First-principles data

Q: What does DFT (r2SCAN) give for Gd3AgGeS7 (P63)?
A: The calculated minimum direct band gap is 2.17 eV.

Task: estimate the hybrid DFT (HSE06) result for Ce3ONSe2 (#12).
Answer: calculated minimum direct band gap 1.54 eV

Q: What does hybrid DFT (HSE06) give for ZrP2S8 (#118)?
A: The calculated minimum direct band gap is 2.25 eV and the calculated band gap in the presence of spin-orbit coupling is 2.25 eV.

Q: What does hybrid DFT (HSE06) give for rubidium hexabromouranate(V) (RbUBr6) (#148)?
A: The calculated minimum direct band gap is 2.86 eV.